First-principles data

* PbZr3O4F6 (Fm-3m): r²SCAN calculated Kane energy at the minimum direct band gap 0.00 eV
* Sb2S3 (Pnma): r²SCAN calculated Kane energy at the minimum direct band gap 0.00 eV
* Ba2Sn3O8 (P21/m), gap: HSE06, wavelength: 589, thickness: 500: r²SCAN calculated Kane energy at the minimum direct band gap 0.16 eV
* Sn2OF5 (C2/m): r²SCAN calculated Kane energy at the minimum direct band gap 2.22 eV